DFT results

At the r2SCAN level, TaTiBi₃O₉ (P2₁, No. 4) shows a G-modulus of 57.6 GPa, a Young's modulus of 139 GPa, a Poisson's ratio of 0.20, a mass density of 8.91 g/cm3, a bulk modulus under hydrostatic loading of 77.0 GPa and an elastic anisotropy index Aᵁ of 0.36. At the r2SCAN level, LaIrAl2 (R-3m) shows a hyperbolic window width of 0.00 eV and a mean ε2 over 800–2500 nm (interband only, no Drude term) of 21.